formula & symmetry & case & method & remark & result \\
\hline
LaPt$_{2}$Sn & R$\bar{3}$m & - & HSE06 & doubtful & mean Fermi velocity 7.291 10⁵ m/s \\
half-Heusler ErPtBi & - & - & PBEsol & - & mean Fermi velocity 0.710 10⁵ m/s; spin polarisation near the Fermi level -90.52 %; largest spin moment on one atom 2.630 μB \\
Ba3Sr & P4/mmm & - & PBEsol & - & mean Fermi velocity 2.992 10⁵ m/s; Drude plasma energy (mean over directions) 2.502 eV; Drude plasma energy (in the basal plane) 2.564 eV; Drude plasma energy (along c) 2.373 eV; resistivity times mean free path, ρλ (mean over directions) 28.53 10⁻¹⁶ Ω m²; resistivity times mean free path, ρλ (in the basal plane) 27.15 10⁻¹⁶ Ω m² \\
CaNiLiGa & R3m & - & M11-L & doubtful & mean Fermi velocity 3.864 10⁵ m/s \\
Ca$_{3}$Zn & Pm$\bar{3}$m & - & vdW-DF3-opt1 & doubtful & mean Fermi velocity 2.315 10⁵ m/s \\
PtCd$_{3}$ & P4/mmm & on the lattice of PtAu3 & LDA & doubtful & mean Fermi velocity 8.927 10⁵ m/s \\
ZrPd$_{2}$ & I4/mmm & on the lattice of TiPd2 & N12 & doubtful & mean Fermi velocity 3.964 10⁵ m/s \\
Nb$_{2}$PtPd & P4/mmm & - & r2SCAN-L & doubtful & mean Fermi velocity 4.890 10⁵ m/s \\
InAlZn$_{2}$ & P4/mmm & - & r²SCAN & doubtful & mean Fermi velocity 11.10 10⁵ m/s \\
WPt2 & I4/mmm & - & optB86b-vdW & doubtful & mean Fermi velocity 2.270 10⁵ m/s \\
NbAgGa$_{2}$ & P4/mmm & - & LDA & doubtful & mean Fermi velocity 5.727 10⁵ m/s \\
LaNi$_{2}$Si & R$\bar{3}$m & - & HSE06 & - & mean Fermi velocity 5.851 10⁵ m/s \\
LaSn2Sb & P4/mmm & - & HSE06 & doubtful & mean Fermi velocity 7.392 10⁵ m/s \\
L12 TiPt$_{3}$ & - & - & HSE06 & - & mean Fermi velocity 3.543 10⁵ m/s \\
AlYGaSn & Pmmm & - & HSE06 & - & mean Fermi velocity 7.470 10⁵ m/s \\
Sr$_{2}$CaAu & P4mm & - & r2SCAN+rVV10 & doubtful & mean Fermi velocity 3.790 10⁵ m/s \\
BaTeSe$_{2}$ & P4mm & -2% biaxial strain in the (001) plane & HSE03 & - & mean Fermi velocity 4.439 10⁵ m/s \\
Pt$_{2}$CdGa & P4/mmm & - & r²SCAN & doubtful & mean Fermi velocity 8.268 10⁵ m/s \\
BaSbSi & P-6m2 & on the lattice of BaGeSi & SCAN & doubtful & mean Fermi velocity 7.905 10⁵ m/s \\
BiSbAs$_{2}$ & R3m & -1% uniaxial strain along [1-100] & rVV10 & doubtful & mean Fermi velocity 4.983 10⁵ m/s \\
Sr$_{2}$AuCu & R3m & - & HSE06 & doubtful & mean Fermi velocity 5.534 10⁵ m/s \\
AlPt & Pm-3m & on the lattice of ScPt & PBEsol & doubtful & mean Fermi velocity 8.829 10⁵ m/s \\
Ca3Ag & P-6m2 & - & PBEsol & doubtful & mean Fermi velocity 3.393 10⁵ m/s \\
Ti$_{2}$C & P$\bar{3}$m1 & - & r²SCAN & doubtful & mean Fermi velocity 2.681 10⁵ m/s \\